First-principles data

crystal; space group; system; functional; remark; result
unsaturated bond on a Ge atom bonded to three other Ge atoms, close to the interface of HfO2 on Ge(001); -; 0.7 Å into the Ge from interface 2, the lower (001) face of Ge against HfO2, total charge +1, reaction: Ge-H + H in a bond of the channel → bare Ge + H2; DFT (r2SCAN); "one path at one site in one model; an end point may not be fully relaxed; may include a change elsewhere in the stack; more than one step, with one saddle converged; not checked against measurements"; TS energy vs. isolated DB⁰ + H2(g) + h⁺ at the Ge VBM 1.24 eV
amorphous In2O3; -; 108 O atoms, defect-free, quenched sample 1; LAK on r2SCAN geometries; "such values missed their lab check; a learned potential made the glass"; "average magnitude of the ¹⁷O quadrupole coupling constant C_Q over all O atoms 2.85 MHz; mean absolute ¹⁷O quadrupolar coupling constant C_Q over the 36 sites coordinated by 3 metal atoms 3.95 MHz; mean absolute ¹⁷O quadrupolar coupling constant C_Q over the 72 sites coordinated by 4 metal atoms 2.29 MHz"
rutile-phase TiO2 containing 2 Ga and 2 Ta in place of Ti atoms per 8 formula units; -; minimum-energy configuration among those examined, no residual stress, sp. gr. Cm; r2SCAN+rVV10; not checked against measurements; "average length of the bonds to tantalum 1.978 Å; minimum Ta bond distance d_min 1.950 Å; ECoN(Ta) 6; largest Ta displacement magnitude u_max from ideal positions 0.06 Å; average length of the bonds to titanium 1.951 Å; minimum Ti bond distance d_min 1.863 Å"
N-for-O substitution in amorphous In-Zn oxide with 1 In to every 5 Zn; -; O site originally coordinated by three Zn at 1.96, 1.98 and 2.00 Å and one In at 2.23 Å; DD-PBE0; "a learned potential made the glass; not checked against measurements, and a related check on crystals missed; one site in one model"; "reaction energy for filling the oxygen vacancy with ½N2 (charge state 0 → -1, Fermi level at the CBM, negative if favorable) 0.20 eV; reaction energy for filling the oxygen vacancy with ½N2 (charge state +2 → -1, Fermi level at the CBM, negative if favorable) -0.62 eV"
H/Al(110) with 8.9 H atoms nm⁻² adsorbed on the originally clean surface; -; 0.90 nm^2 surface supercell; rev-vdW-DF2//r2SCAN+rVV10; "a rebuilt layer, which a real surface needn't reach; r2SCAN+rVV10 missed its lab check on level shifts"; "work function (WF) 4.78 eV; change in work function from the unmodified surface 0.52 eV"
gaseous CHF2CF2CHF2⁺; -; doublet, cation of: 1,1,2,2,3,3-hexafluoropropane; ωB97X-D3(BJ); -; "algebraically smallest Hirshfeld charge of an individual fluorine atom -0.03 e; most positive stockholder (Hirshfeld) charge of any F atom 0.05 e; minimum Hirshfeld group charge q(CH) 0.27 e; Hirshfeld charge of the most positive CH group 0.39 e; Hirshfeld partial charge on the carbon bearing no hydrogen 0.21 e; lowest Hirshfeld spin population on a single F atom 0.00"
alpha-alumina; R-3c; substitutional Fe on the Al site (Fe_Al), total magnetic moment 5 μB for q = 0 and 4 μB for q = -1; DD-r2SCAN; -; "configuration coordinate displacement ΔQ for the 0/-1 transition 1.11 amu^½ Å; largest single-atom relaxation between charge states 0 and -1 0.10 Å"
hydroxylated wurtzite ZnO(0001), with 5.6 bridging OH per nm²; -; reaction O-H* + Sn(iPr)(NMe2)3 → O-Sn(iPr)(NMe2)2* + HNMe2 (first ligand exchange), 1.08 nm² cell; r2SCAN+rVV10; "this method missed its lab check on barriers; the polar slab has an unscreened field"; "activation energy from the adsorbed state 0.22 eV; transition-state energy relative to the separated reactants -2.02 eV; activation energy of the reverse reaction starting from the adsorbed products 0.43 eV; E_a,overall incl. desorption (largest energy increase from any state to a later one) 0.75 eV"
dissociation of H from adsorbed SiHOC(CH3)(CHC(CH3)(O)), leaving SiOC(CH3)(CHC(CH3)(O))* with H* also adsorbed, on the Ni/Si-terminated (111) facet of NiSi; -; -; optB88-vdW//rev-vdW-DF2; "the same calculation in rev-vdW-DF2 missed its lab check; the saddle has no imaginary mode on a rigid slab; the saddle is mainly another motion than the bond's breaking"; activation barrier relative to the adsorbed reactant 0.71 eV
charge-compensated Sc-doped tetragonal ZrO2 (P42/nmc) with Sc on 6.25% of cation sites and vacancies on 1.56% of O sites; -; in-plane lattice fixed to the polar phase's (111) plane at -1% biaxial strain, most stable orientation of this phase, one Zr30Sc2O63 special quasirandom structure; r2SCAN+rVV10; -; "mean q_B(Sc) 2.12 e; mean q_B(Zr) 2.69 e; mean q_B(O) -1.35 e"
noncrystalline SiO2 surface with 4.1 OH per 100 Å²; -; "etch step (*O)2SiF2 + HCOOH(g) → (*O)SiF2(OCHO) + *OH (HCOOH breaking the Si-O back bond; once the site has reacted with 1 HF), reacting Si: initial d(Si-F) = 1.57, 1.58 Å, d(Si-O) = 1.60, 1.61 Å, 1.61 Å bond broken, 1.45 nm² supercell"; r2SCAN+rVV10; "one patch of a glass that a learned potential made; one site of one small amorphous model; the surface is metastable, as it has a lower form"; "Si-O distance at the transition state (a bond that the reaction forms) 1.67 Å; O-H distance at the transition state (a bond that the reaction forms) 1.00 Å; scissile O–H bond length in the transition structure 1.62 Å; scissile Si–O bond length in the transition structure 2.24 Å"
aqueous [CeF2(OH)(H2O)2] complex; -; distorted trigonal bipyramidal, doublet; ωB97M-V/SMD//B3LYP-D4 with no outer waters; -; "partial charge on Ce from IAO population analysis 1.51 e; average intrinsic atomic orbital (IAO) charge per F ligand -0.62 e; mean q_IAO per H₂O ligand 0.14 e; IAO fragment charge of the hydroxido ligand -0.55 e; intrinsic atomic orbital (IAO) charge of the most positive hydrogen 0.428 e; spin population on Ce 1.01"
the gas-phase dissociation MoF(OH)⁻ → MoF⁻ + OH; -; -; ωB97M-V//ωB97X-D3(BJ); "not checked against measurements; a ground state's spin is unsure"; dissociation energy at 0 K 4.16 eV
the reaction CCHCHCO* + O* → CCCHCO* + OH* on Mo(110); -; -; harmonic transition-state theory on optB88-vdW//rev-vdW-DF2; the same calculation in rev-vdW-DF2 missed its lab check on barriers; "log10 of the forward rate constant in site⁻¹ s⁻¹ at 200 °C and unit coverages -7.7; log10 of the forward rate constant in site⁻¹ s⁻¹ at 300 °C and unit coverages -4.0; log10 of the forward rate constant in site⁻¹ s⁻¹ at 400 °C and unit coverages -1.4; lg(k_rev/s⁻¹) at 300 °C, site-normalised, unit coverages 6.1"
wurtzite AlN with 33.3% Gd on the cation sublattice; -; (0001) epitaxial film, biaxial strain of +1%, alloy modelled by one Al32Gd16N48 SQS, spatially uniform P reversal passing through hexagonal BN-like layers; DFT (r2SCAN); -; spontaneous polarisation along c, taken as half the switched charge 102.9 μC/cm2
amorphous Ga-Zn oxide (Ga:Zn = 2:1); -; "Ga atom (bonded to 4 O; 3.33 Å from the defect) at an O vacancy holding one H (charge -1; as H on metal; the missing O was bonded to 2 Ga and 1 Zn; nearest metals Ga at 1.4 Å, Zn at 1.5 Å, Ga at 2.1 Å, Zn at 3.1 Å and Ga at 3.3 Å)"; DFT (r2SCAN); "such values missed their lab check; a learned potential made the glass; metals trap two of the electrons, and in HSE06 such forms are almost never as stable as charge +1; the sign means little, as η is near 1"; "C_Q(⁷¹Ga) -13.7 MHz; η_Q 0.92"